Computed values

Crystal & System & Theory & Remark & Result \\
\hline
silanol-terminated SiO2 (α-cristobalite, (101) face) with 4.9 single ≡Si–OH sites per nm² & C atom (in C4H11NSi; bonded to 3 H and N) of the adsorbed product of the step O-SiMe2(NMe2)* + H → O-SiMe2(NMeCH2)* + H2 (earlier: SiMe2(NMe2)2 binds at O-H and loses NMe2 as HNMe2), surface coverage 0.61 nm⁻² & r2SCAN on r2SCAN+rVV10 geometries & the product may have lower forms & Bader charge of C (ground state) 0.34 e; Bader charge of C (with the core hole, counting its charge) -0.77 e; adsorbate's gain of Bader electrons with the core hole (which overstates the charge transfer) 0.07 \\
uncovered (0001) face of ruthenium & C atom (in C10H24N3W; bonded to 3 H and N; one of 2 alike) of reacted W(NtBu)2(NMe2)2 (split into C10H24N3W (on Ru) and C2H6N (on Ru)), surface coverage 0.63 nm⁻² & r2SCAN on r2SCAN+rVV10 geometries & other products may be lower & Bader charge of C (ground state) 0.37 e; Bader charge of C (with the core hole, counting its charge) -0.77 e; adsorbate's gain of Bader electrons with the core hole (which overstates the charge transfer) 0.62; range of the initial-state C 1s shifts over the like atoms (highest less lowest) 0.11 eV \\